DFT results

binary-encounter-Bethe (BEB) theory on Hartree-Fock orbitals with an ωB97M-V threshold run on gaseous HfF4, name: hafnium tetrafluoride (remark: not checked against measurements; its ionization threshold is unsure; Hartree-Fock's electronic state may differ from DFT's) finished: total ionization cross section at an incident electron energy of 500 eV = 4.46 Å², total ionization cross section at an incident electron energy of 1000 eV = 2.86 Å²